With PBEsol+DMFT, we obtain for tetragonal TiVN2 (P4/mmm) a largest persistent d-electron local moment in the paramagnet of 1.282 μB, a largest unscreened (instantaneous) d-shell local moment of 2.101 μB and a mass enhancement m*/m of 2.818.
With PBEsol+DMFT, we obtain for neutral Mn_{Au} in cubic Mn2AuS4 (Fd-3m) (28-atom cell) a largest persistent d-electron local moment in the paramagnet of 3.992 μB and a largest unscreened (instantaneous) d-shell local moment of 4.102 μB.
Calculations on a neutral Mn-on-Li antisite in LiCu3MnSe4 (P-43m) (36-atom cell) with PBEsol+DMFT yield a largest persistent d-electron local moment in the paramagnet of 4.025 μB and a largest unscreened (instantaneous) d-shell local moment of 4.120 μB.
With PBEsol+DMFT, we obtain for NbWPd2Si2 (P21/m) a largest persistent d-electron local moment in the paramagnet of 0.111 μB, a largest unscreened (instantaneous) d-shell local moment of 1.733 μB and a mass enhancement m*/m of 1.052.
Calculations on monoclinic Co2Pt2Rh3 (Cm) with PBEsol+DMFT yield a largest persistent d-electron local moment in the paramagnet of 1.016 μB, a largest unscreened (instantaneous) d-shell local moment of 1.724 μB and a mass enhancement m*/m of 1.876.
With PBEsol+DMFT, we obtain for HfNb2TiO8 (Cmm2) (remark: doubtful: the run may have ended in a false, metastable or unconverged electronic or spin state) a largest persistent d-electron local moment in the paramagnet of 0.852 μB and a largest unscreened (instantaneous) d-shell local moment of 1.449 μB.
With PBEsol+DMFT, we obtain for trigonal Ba3Mn2WO9 (P-3m1) a largest persistent d-electron local moment in the paramagnet of 3.926 μB and a largest unscreened (instantaneous) d-shell local moment of 4.054 μB.
Calculations on tetragonal Ti2VAu (P4_2/mmc) with PBEsol+DMFT yield a largest persistent d-electron local moment in the paramagnet of 0.563 μB and a largest unscreened (instantaneous) d-shell local moment of 2.064 μB.
With PBEsol+DMFT, we obtain for a thin film exposing the (0001) face of V3Ru2Fe2 (about 12 Å thick (on the ordered crystal's own axes), with Cu for the outermost Fe) a largest persistent d-electron local moment in the paramagnet of 1.109 μB, a largest unscreened (instantaneous) d-shell local moment of 2.055 μB and a mass enhancement m*/m of 1.790.
Calculations on C_{P} in tetragonal LaCo2SiP (I4mm) (1 in 5) with PBEsol+DMFT yield a largest persistent d-electron local moment in the paramagnet of 0.325 μB and a largest unscreened (instantaneous) d-shell local moment of 1.415 μB.
With PBEsol+DMFT, we obtain for trigonal V2CrS4Se2 (P3m1) a largest persistent d-electron local moment in the paramagnet of 0.500 μB and a largest unscreened (instantaneous) d-shell local moment of 2.051 μB.
Calculations on Ag_{Mg} in tetragonal MgV2O4 (I4_1/amd) (1 in 4) with PBEsol+DMFT (remark: not the ground state) yield a largest persistent d-electron local moment in the paramagnet of 1.906 μB and a largest unscreened (instantaneous) d-shell local moment of 2.142 μB.
Calculations on F_{O} (site 1 of 6) in monoclinic TaNbO5 (C2) (1 in 30) with PBEsol+DMFT yield a largest persistent d-electron local moment in the paramagnet of 0.819 μB and a largest unscreened (instantaneous) d-shell local moment of 1.506 μB.
Calculations on an isolated sheet of hexagonal Ni3GaTe2 (P6_3/mmc) (2 layers) with PBEsol+DMFT yield a largest persistent d-electron local moment in the paramagnet of 0.086 μB, a largest unscreened (instantaneous) d-shell local moment of 0.997 μB and a mass enhancement m*/m of 1.312.
With PBEsol+DMFT, we obtain for the (001) surface of NiVO4 (C2/m) (18.0 Å film) a largest persistent d-electron local moment in the paramagnet of 1.131 μB, a largest unscreened (instantaneous) d-shell local moment of 1.502 μB and a mass enhancement m*/m of 3.855.
With PBEsol+DMFT, we obtain for Cu_{Mg} in hexagonal Mg3RhPd2Ga3 (P-62m) (1 in 9) a largest persistent d-electron local moment in the paramagnet of 0.080 μB and a largest unscreened (instantaneous) d-shell local moment of 1.130 μB.
Calculations on Ir substituting for Ru in Y3RuO7 (C2221) (1 in 4) with PBEsol+DMFT (remark: not the ground state) yield a largest persistent d-electron local moment in the paramagnet of 2.399 μB and a largest unscreened (instantaneous) d-shell local moment of 2.709 μB.
With PBEsol+DMFT, we obtain for monoclinic V3GaO8 (Cm) a largest persistent d-electron local moment in the paramagnet of 1.024 μB and a largest unscreened (instantaneous) d-shell local moment of 1.694 μB.
With PBEsol+DMFT, we obtain for neutral Mg_{Co} (4-fold site) in hexagonal MgCo6SbAs3 (P-6m2) (33-atom cell) a largest persistent d-electron local moment in the paramagnet of 0.336 μB and a largest unscreened (instantaneous) d-shell local moment of 1.442 μB.
Calculations on Au_{Ru} in cubic MnRu2As (Fm-3m) (1 in 16) with PBEsol+DMFT yield a largest persistent d-electron local moment in the paramagnet of 3.626 μB and a largest unscreened (instantaneous) d-shell local moment of 3.766 μB.
Calculations on Nb_{In} in thortveitite-type indium germanate (1 in 6) with PBEsol+DMFT yield a largest persistent d-electron local moment in the paramagnet of 0.933 μB and a largest unscreened (instantaneous) d-shell local moment of 1.515 μB.
Calculations on the (1 0 0) surface of tetragonal KFeAs (P4/nmm) (5.8 Å film) with PBEsol+DMFT yield a largest persistent d-electron local moment in the paramagnet of 2.066 μB and a largest unscreened (instantaneous) d-shell local moment of 2.435 μB.
Calculations on the (1 1 0) surface of tetragonal CrTaC2 (P4/mmm) (6.5 Å film) with PBEsol+DMFT yield a largest persistent d-electron local moment in the paramagnet of 1.339 μB, a largest unscreened (instantaneous) d-shell local moment of 2.270 μB and a mass enhancement m*/m of 1.797.
Calculations on neutral V_{Ag} in tetragonal Zr4CoAg (P4/mmm) (24-atom cell) with PBEsol+DMFT yield a largest persistent d-electron local moment in the paramagnet of 0.684 μB and a largest unscreened (instantaneous) d-shell local moment of 1.545 μB.